Computed values

| compound | case | method | average bond distance r(Co–Cl) [Å] | hydrogen-bond number NHB (donor: solute, acceptor: outer waters) | total number of HBs accepted from the outer solvating waters |
|---|---|---|---|---|---|
| [CoCl4]²⁻ anion in water | tetrahedral, quartet | B3LYP-D4/C-PCM with 12 explicit outer waters | 2.319 | 0.00 | 9 |